{"compound": "CSi2O6", "space_group": "C222", "method": "SevenNet-l3i5 (machine-learned potential)", "lowest optical phonon at the zone centre (negative if imaginary) [cm⁻¹]": -132.8}
{"compound": "NdFeGaAl3 intermetallic", "space_group": "Pmma, No. 51", "method": "GGA-PBE", "volume [Å³/atom]": 18}
{"compound": "ruthenium nickel silicide RuNiSi2", "space_group": "Pmn21, No. 31", "method": "GGA-PBEsol", "volume [Å³/atom]": 13}
{"compound": "lead zirconate titanate 50/50", "space_group": "Pmm2, No. 25", "system": "ε_biax = +4.5% in the (001) plane", "method": "r²SCAN", "remark": "doubtful: the cells may differ in a second way, such as a distortion that only some of them made, so their differences needn't come from the stated change", "hole mass (harmonic mean over directions) [m_e]": 0.566}